Computed values

1. In<sub>6</sub>AlSb<sub>7</sub> [P1], Cd dopant on an In site (Cd<sub>In</sub>) (site 3 of 3), on 1 of 12 sublattice sites: GGA-PBEsol calculated ε(lowest unoccupied) − ε(highest occupied) 0.000 eV
2. La<sub>3</sub>YGa<sub>4</sub> [P4/mmm], neutral vacancy on the Y sublattice (V<sub>Y</sub>), 32-site supercell: r²SCAN+SOC density of states within about 0.4 eV of the Fermi energy 0.642 states/eV per atom
3. CaSb(10-10) [P6<sub>3</sub>/mmc], film 8.2 angstroms in thickness: revTPSS calculated energy gap 0.00 eV
4. Ta<sub>6</sub>WMo<sub>5</sub> [Immm], Sc dopant on a Ta site (Sc<sub>Ta</sub>) (next to 7 Mo and 1 W), with 8.33% scandium: HSE06 density of states within about 0.4 eV of the Fermi energy 0.733 states/eV per atom
5. FrRhF<sub>6</sub> [R-3]: HSE06 calculated largest gap near E<sub>F</sub> 2.518 eV, calculated ε(lowest unoccupied) − ε(highest occupied) 1.979 eV, largest local magnetic moment (spin contribution) 1.201 Bohr magnetons
6. LaWB4 [Cmmm]: r²SCAN formation energy -0.49 eV atom⁻¹
7. TiW<sub>7</sub> [Im-3m], neutral vacancy on the W sublattice (V<sub>W</sub>) (next to 8 W), 32-atom host supercell, W-rich regime: r²SCAN energy of formation 4.72 eV
8. PtPd3Bi8 [R-3]: optB86b-vdW (remark: doubtful: it includes the strain energy of another functional's geometry) formation energy -0.20 eV atom⁻¹
9. AgCu2PS4 [Pmn21]: HSE06 calculated largest gap near E<sub>F</sub> 2.479 eV, calculated ε(lowest unoccupied) − ε(highest occupied) 2.479 eV
10. Y<sub>2</sub>LuScO<sub>6</sub>(010) [P2<sub>1</sub>/c], film 10.9 angstroms in thickness: HSE03 VBM depth below vacuum 6.23 eV
11. Al6PAs3Sb2 [Pm]: r²SCANh calculated largest gap near E<sub>F</sub> 1.593 eV, calculated ε(lowest unoccupied) − ε(highest occupied) 1.593 eV
12. KBaSb [F-43m], Si dopant on a Sb site (Si<sub>Sb</sub>), on 1 of 8 sublattice sites: MACE-MPA-0 (machine-learned potential) ΔE<sub>sub</sub> 2.53 eV
13. KScSeS [C2/m]: r²SCAN mean nearest-neighbour (NN) distance of selenium for a coordination number of 3 2.723 Å
14. Sn<sub>4</sub>GeSi<sub>3</sub> [Amm2], neutral vacancy on the Sn sublattice (V<sub>Sn</sub>) (next to 2 Si and 2 Sn), 32-site supercell: r²SCAN mean outward displacement of first-shell atoms from the defect site -0.168 Å, maximum change in position of a host atom 0.496 Å
15. Ti<sub>3</sub>WRu<sub>4</sub> [R-3m], neutral vacancy on the Ru sublattice (V<sub>Ru</sub>) (next to 7 Ti and 1 W), 32-site supercell: r²SCAN mean outward displacement of first-shell atoms from the defect site -0.101 Å, maximum change in position of a host atom 0.144 Å
16. RhPtPdSn [Pmmm], neutral Pt-on-Sn antisite defect (Pt<sub>Sn</sub>), 32-atom supercell, referenced to the pure elements: GGA-PBEsol energy of formation 2.19 eV